With r²SCAN, we obtain for Ba₂Ga₇Ge (space group P4̄m2) a CIE 1976 lightness of 81, a color coordinate a* of 0.00, a b* value of -2 and a C* of 2.
Calculations on ordered Ti₂Ge₀.₅Si₀.₅ (space group P4/mcc) with r²SCAN (remark: metallic, and in good metals electrons carry most of the heat) yield a B/G of 1.37, a longitudinal acoustic velocity of 7.44 km s⁻¹, a v_t of 4.53 km s⁻¹, an average acoustic velocity of 5.00 km s⁻¹, a Debye temperature of 594 K and a lower limit of lattice thermal conductivity of 1.5 W/m·K.
With r²SCAN+U, we obtain for CeTaO4 (space group I41/a) an absolute value of the spin moment μ_S at the Ce site (SOC included) of 0.94 μB and a total spin moment (SOC included) of 0.99 μB per formula unit.
With r²SCAN, we obtain for NbPdBi (space group I4/mmm) an electric field gradient V_zz at Nb of -7.45 ×10²¹ V/m², a η of the EFG at Nb of 0.05, an abs(C_Q) for Nb of 57.6 MHz, a highest NQR transition frequency for Nb of 9.60 MHz, an electric field gradient V_zz at Pd of 0.67 ×10²¹ V/m² and a η of the EFG at Pd of 0.00.
With r²SCAN+rVV10, we obtain for C₁₂H₉NO₃ (space group P1̄) a density of states effective mass for electrons of 12 m_0, a N_c at 300 K of 1e+21 cm⁻³, an energy distance from the lowest conduction band to the next of 0.11 eV, an effective mass (holes) of 2.3 m_0, a hole density-of-states effective mass of 4.1 m_0 and an effective density of states for holes at T = 300 K of 2.1e+20 cm⁻³.
With r²SCAN, we obtain for La₄AuGe (space group Pnma) a total spin moment (SOC included) of 1.15 μB per formula unit.
Calculations on Sr₂AlRuO₆ (space group Fm3̄m) with r²SCAN yield an abs(C_Q) for Al of 0.403 MHz, a highest NQR transition frequency for Al of 0.121 MHz, an electric field gradient V_zz at Ru of -0.179 ×10²¹ V/m², a η of the EFG at Ru of 0.00, an abs(C_Q) for Ru of 1.99 MHz and a highest NQR transition frequency for Ru of 0.596 MHz.
With r²SCAN, we obtain for MgRh₂PdC (space group P4/mmm) a nearest-neighbour Rh–C distance of 2.01 angstrom, a nearest-neighbour Pd–C distance of 2.08 angstrom and a nearest-neighbour Mg–Pd distance of 2.84 angstrom.